{"compound": "the reaction CCHCH2CCCH2CH2CO* + O* → CCHCHCCCH2CH2CO* + OH* on Ru(0001)", "method": "harmonic transition-state theory on r2SCAN+rVV10//rev-vdW-DF2", "remark": "the same calculation in rev-vdW-DF2 missed its lab check on barriers", "log10 of the forward rate constant in s⁻¹ (200 °C, per site at unit coverages)": -2.2, "log10 of the forward rate constant in s⁻¹ (300 °C, per site at unit coverages)": 0.5, "log10 of the forward rate constant in s⁻¹ (400 °C, per site at unit coverages)": 2.5, "log10 of the backward rate constant in s⁻¹ (300 °C, per site at unit coverages)": 3.6}